DFT results

[LDA] ordered HfS1.5Se0.5 in P3m1, No. 156: enthalpy of formation = -1.71 eV/atom
[PET-MAD-S 1.6+D3(BJ) (machine-learned potential)] B7P3Sb4 in R3m, No. 160: enthalpy of formation = 0.10 eV/atom
[PBEsol] ordered Na0.5Li0.5S in P-3m1, No. 164: enthalpy of formation = -0.87 eV/atom
[PET-MAD-S 1.6 (machine-learned potential)] CdSe3Zn2 in Cc, No. 9: enthalpy of formation = -0.83 eV/atom
[PBE] SrCaSb4O12 in P-31m: enthalpy of formation = -1.64 eV/atom
[LDA] NbWMo2S8 in P3m1 (remark: doubtful: it includes the strain energy of another functional's geometry): enthalpy of formation = -1.10 eV/atom
[PBE+D3] F6Hg2Sn in P-31m, No. 162 (remark: doubtful: it includes the strain energy of another functional's geometry): enthalpy of formation = -1.71 eV/atom
[PET-OMAD-S+D3(BJ) (machine-learned potential)] As2In3P in C2, No. 5, C2-type order, 50% pairs of dissimilar atoms: enthalpy of formation = -0.13 eV/atom